Simulation summary

| Compound | Space group | Case | Functional | Result |
|---|---|---|---|---|
| monoclinic Mo2Ru3Co | #8 | +2.4% uniaxial strain along [010], other dimensions held | DFT (PBE) | ⟨dNN⟩ 2.641 Å; shortest Co nearest-neighbour distance 2.627 Å; longest Co–X distance (X = first-shell neighbor) 2.810 Å |
| GeSb2S4 | - | nanosheet, on the lattice of GeSb2Se4 | rev-vdW-DF2 | ⟨dNN⟩ 2.688 Å; thickness t measured between outermost atomic centres 9.654 Å; mean radius of the first coordination shell around the sulfur site 2.756 Å |
| triclinic Si6Ge3CSn2 | #1 | +3% biaxial strain in the (010) plane, other dimensions held | DFT (PBEsol) | ⟨dNN⟩ 2.260 Å; shortest C nearest-neighbour distance 1.984 Å; longest C–X distance (X = first-shell neighbor) 2.115 Å |
| monoclinic Nb4TaVC2N4 | #8 | +2% uniaxial strain along [100], other dimensions held | DFT (r2SCAN) | ⟨dNN⟩ 2.216 Å; shortest Ta nearest-neighbour distance 2.220 Å; longest Ta–X distance (X = first-shell neighbor) 2.230 Å |